Computed values

When a Zn atom (bonded to 4 O at 1.92 to 2.00 Å) in amorphous InGaZnO4 (defect-free, quenched sample 1) is calculated with LAK on r²SCAN geometries (remark: such values missed their lab check; a learned potential made the glass), the C_Q(⁶⁷Zn) is 30.5 MHz.